Simulation summary

Sc3Rh2Ga4 (C2/m, #12)
functional: DFT (r2SCAN)
C11: 180 GPa
C12: 66.9 GPa
C13: 81.1 GPa
C22: 207 GPa
C23: 106 GPa
C33: 161 GPa